1. calcium bromide (#141): HSE06 calculated bandgap energy 5.94 eV
2. RbTl2Bi3Te6 (P-3m1): r2SCAN+rVV10 calculated bandgap energy 0.73 eV
3. BrClIr2Se2 (#10): HSE06 calculated bandgap energy 1.96 eV
4. BrI4Ta (#9): HSE06 calculated bandgap energy 2.19 eV
5. H7Mg2Mn (#67): HSE06 calculated bandgap energy 3.83 eV
6. Ag2Ge2Sr (#139): r²SCAN calculated bandgap energy 0.00 eV
7. ordered PtGe0.5Si0.5 (#31): r²SCAN calculated bandgap energy 0.00 eV
8. Os4V5W7 (#3): GGA-PBE calculated bandgap energy 0.00 eV
9. CuLuO8W2 (#2): HSE06 calculated bandgap energy 2.30 eV
10. Ag4F5Na (#87): HSE06 calculated bandgap energy 1.81 eV
11. Ca2ZrF8 (I-42m): r²SCAN calculated bandgap energy 7.31 eV
12. AuIK2 (#225): HSE06 calculated bandgap energy 2.95 eV
13. B2Cr2V (#51): r²SCAN calculated bandgap energy 0.00 eV
14. TiVSe2I2 (Imm2): r2SCAN+rVV10 calculated bandgap energy 0.41 eV
15. K3AuZn2As3 (P-62m): GGA-PBE calculated bandgap energy 0.00 eV
16. CuLi5O3 (#71): r2SCANh calculated bandgap energy 3.87 eV